{"formula": "CaNaCl3", "sg": "R-3", "case": "(0001) facet", "xc": "r2SCAN meta-GGA", "ionization energy [eV]": 7.69}